Calculated properties

r²SCAN molecular dynamics run on Si(111), with one Cl on each top Si atom, then modified (Cl replaced by F: 5.2 per nm²), recoil ejection of SiF from the surface, kick along the outward normal to the group SiF as a whole, which has 3 Si-Si bonds to the surface and whose Si lies 2.06 Å below the highest atom, 1.15 nm² cell at 0 K, one trajectory after a recoil of 7.684 eV finished: rise of the SiF (at 9.41 fs) = 0.52 Å, rise of the SiF (at 19.96 fs) = 1.03 Å, rise of the SiF (at 33.5 fs) = 1.54 Å, rise of the SiF (at 49.78 fs) = 2.03 Å, rise of the SiF (at 67.86 fs) = 2.52 Å, rise of the SiF (at 90.69 fs) = 3.06 Å
r²SCAN molecular dynamics run on Si0.5Ge0.5 (100) (2×1) dimer-reconstructed surface, one H per dimer atom, partly F-substituted (0.8 F/nm² in place of H), recoil ejection of SiF from the surface, SiF given a 8.598 eV kick as a whole normal to and out of the surface, 2 Si-Si and 1 Si-Ge bonds to the surface, Si lying 1.57 Å below the top atom, 1.22 nm² lateral cell, 0 K, one MD run finished: rise of the SiF (at 97.3 fs) = 3.52 Å, rise of the SiF (at 119.8 fs) = 4.02 Å, rise of the SiF (at 143.8 fs) = 4.52 Å